Simulation summary

At the HSE06 hybrid DFT level, LaPdPt4 [Cmmm] shows an enthalpy of formation of -0.8 eV atom⁻¹.